Computed values

Task: estimate the RPBE + transition-state theory with r²SCAN vibrations result for ZrAl (Cmcm) (0.2 at.% excess Zr) (remark: the same calculation in r2SCAN missed its lab check on diffusion in compounds; a lower path may exist).
Answer: Arrhenius activation energy of the c-axis mass-transport diffusion coefficient of Al (not the tracer coefficient) at 300 °C 1.91 eV, lg D of Al parallel to c at 100 °C, mass-transport diffusivity rather than tracer diffusivity, D in cm² s⁻¹ -30.6, lg D of Al parallel to c at 300 °C, mass-transport diffusivity rather than tracer diffusivity, D in cm² s⁻¹ -21.7 and lg D of Al parallel to c at 400 °C, mass-transport diffusivity rather than tracer diffusivity, D in cm² s⁻¹ -19.2

Q: What does transition-state theory on HSE06-D3(BJ)//r²SCAN+rVV10 give for the reaction OH* + phenol → OPh* + H2O on amorphous SiO2 with 4.1 OH per nm² (1.45 nm² cell, gas at 10 Pa) (remark: not checked against measurements; one patch of a glass that a learned potential made; the slab has a lower form)?
A: The −kB d ln k_des/d(1/T) of the gaseous product at 250 °C is 0.44 eV and the log10(k_des/s⁻¹) of the gaseous product at 250 °C is 11.4.

Q: What does LC-ωPBE-D3(BJ)/SMD//B3LYP-D4 give for the aqueous cleavage of the Si-Si bond of Si(SiH3)(CH3)(OH)-SiH3 (a cluster model of silicon with carbon) by water (3 further explicit waters, in pure water, direct path with no adduct) (remark: this method missed its lab check; the change with temperature is unreliable)?
A: The common logarithm of the transition-state theory (TST) rate per bond per second in pure water at 80 °C is -6.3 and the common logarithm of the transition-state theory (TST) rate per bond per second in pure water at 160 °C is -4.3.

Task: estimate the ωB97M-V//ωB97X-D3(BJ) result for the dissociation of an isolated TeHBr molecule into TeH and Br⁻ upon capture of a free electron (remark: not checked against measurements).
Answer: thermodynamic threshold (T = 0 K) -1.30 eV

Q: What does r²SCAN+rVV10 give for wurtzite GaN with B on 16.7% of the cation sites ((0001) film at +1% biaxial strain, one quasi-random Ga40B8N48 cell)?
A: The effective coordination number of gallium is 4.0, the mean interatomic distance from Ga to its bonded neighbors is 1.942 Å, the effective coordination number of boron is 3.8, the mean interatomic distance from B to its bonded neighbors is 1.642 Å, the effective coordination number of nitrogen is 3.4 and the mean interatomic distance from N to its bonded neighbors is 1.845 Å.

Task: estimate the ωB97X-D3(BJ) result for gaseous SbOF3 (name: trifluorooxoantimony).
Answer: Hirshfeld partial charge on antimony 0.95 e, Hirshfeld partial charge on oxygen -0.38 e and Hirshfeld charge per F atom -0.19 e

Q: What does r2SCAN give for an O atom (bonded to 1 In and 2 Ga; 3.24 Å from the defect) at an O vacancy holding one H (charge -1; as H on metal; the missing O was bonded to 4 In; nearest metals In at 2.0 Å, In at 2.1 Å, In at 2.2 Å, In at 2.8 Å and Ga at 3.3 Å) in amorphous In-Ga oxide (In:Ga = 1:2) (remark: such values missed their lab check; a learned potential made the glass; metals trap two of the electrons, and in HSE06 such forms are almost never as stable as charge +1)?
A: The oxygen-17 quadrupolar coupling C_Q is 5.20 MHz and the quadrupole asymmetry parameter η is 0.10.

Task: estimate the B2GP-PLYP-D3(BJ)//ωB97X-D3(BJ) result for dissociative ionization of gaseous SnF(NH2)3 by electron impact to give SnF(NH2)2 + NH2⁺ + 2 e⁻ (remark: not checked against measurements).
Answer: thermodynamic threshold (T = 0 K) 14.15 eV

Task: estimate the rev-vdW-DF2//r²SCAN+rVV10 result for the reaction Sc* + TMEDA(g) → Sc(TMEDA)* (TMEDA = tetramethylethylenediamine) at a top Sc atom (originally bonded to 5 F) on ScF3(100) at its fivefold site (1.62 nm² cell) (remark: not checked against measurements).
Answer: reaction energy of the ligand's uptake -1.80 eV

Task: estimate the rev-vdW-DF2 result for the reaction Ru(cod)* + O* → Ru(cyclo[CCH2CH2CHCHCH2CH2CH])* + OH* on Ru(0001) (cod: 1,5-cyclooctadiene) (remark: this method missed its lab check).
Answer: reaction barrier referenced to the separately adsorbed reactants 1.17 eV

Q: What does PBE0-D3(BJ)//ωB97X-D3(BJ) give for the gas-phase dissociative electron attachment e⁻ + VCl3(SMe) → VCl2(SMe)⁻ + Cl (remark: not checked against measurements)?
A: The thermodynamic threshold (T = 0 K) is 0.86 eV.

Task: estimate the HSE06 result for a substitutional sodium impurity at the hafnium site in monoclinic hafnium(IV) oxide (net spin 1 μB at charge -2 and 0 μB at charge -3) (remark: one charge is never the lowest (negative U); from an extrapolated curve; such values missed their lab check).
Answer: reorganization energy in charge state -2, from the optimized geometry of charge state -3 1.32 eV and dimensionless Huang–Rhys coupling constant S for the defect relaxing in charge state -2 from its charge -3 geometry 40

Task: estimate the LC-ωPBE-D3(BJ)/SMD//B3LYP-D4 result for the Si-N hydrolysis reaction, assisted by H2PO4⁻, in aqueous etching of silicon nitride (modeled as a Si(NHSiH3)2(NH2)-NH2 cluster) (3 further explicit waters, etchant at 1 mol/L, associative path) (remark: this method missed its lab check).
Answer: Gibbs free energy of the third intermediate (adduct) relative to the separated reactants at 25 °C -9.5 kJ/mol, free energy of the adduct INT4 relative to the isolated reactants at 25 °C -26.8 kJ/mol, G_rel of the 5th TS (Si-O bond scission, T = 25 °C, referenced to separated reactants) 21.4 kJ/mol, Gibbs energy change from the separated reactants to the fifth intermediate (adduct) at 25 °C -22.2 kJ/mol, free energy of the sixth transition state (Si-N bond breaking) relative to the isolated reactants at 25 °C 0.0 kJ/mol and G(product complex) − G(separated reactants) at 25 °C -60.0 kJ/mol

Task: estimate the rev-vdW-DF2 + harmonic transition-state theory result for outward diffusion of F at the Al/Ni-terminated NiAl(110) surface (1.4 F atoms/nm², from its most stable site 2.15 to 4.3 Å deep to that up to 2.15 Å deep) (remark: not checked against measurements).
Answer: log₁₀ k (T = 200 °C, k in s⁻¹) 10.5, log₁₀ k (T = 300 °C, k in s⁻¹) 10.9 and log₁₀ k (T = 400 °C, k in s⁻¹) 11.2

Q: What does rev-vdW-DF2//r²SCAN+rVV10 give for AlMe2Cl adsorbed on hydroxylated monoclinic ZrO2(-111), with 2.3 terminal OH, 2.3 bridging OH and 2.3 H2O per nm² (coverage 0.75 per nm², intact) (remark: not checked against measurements; counts from the monomer, though the vapour can be largely dimers; a bond of the surface opens)?
A: The adsorbate binding energy Eb (more negative = stronger binding) is -1.94 eV.

Q: What does HSE06 give for a nitrogen vacancy defect in wurtzite gallium mononitride (in its lowest form at each charge) (remark: not checked against measurements)?
A: The relaxation volume (charge state +1, electron reservoir at the VBM) is -0.8 Å^3, the V_rel (q = +1, EF = CBM) is 5.3 Å^3, the strain derivative of the defect formation energy, dE_f/dε, for biaxial tension in the (001) plane, q = +1, EF at the VBM is -4 meV/% and the linear coefficient of E_f(ε) for uniaxial stress in the [100] direction, ε > 0 in tension, charge state +1, εF at the VBM is -1 meV/%.